With PET-OMat-S (machine-learned potential), we obtain for CrRu₄NbN₆ (chromium ruthenium niobium nitride) [P-3m1] a compression modulus of 279 GPa. Calculations on TiWO₅ (titanium tungsten oxide) [Amm2] (+3.6% isotropic strain within the (001) plane) with PBEsol (remark: doubtful: the average over energy may be far from the value at the Fermi level itself, and can even change the other way) yield a density of electronic states g(E) within roughly 0.2 eV on either side of the Fermi level of 0.091 states/eV per atom.